crystal; functional; forward barrier Ea,fwd, referenced to the adsorbed reactant [eV]
SiF* → F* + Si* on Ir(211); RPBE//rev-vdW-DF2; 1.95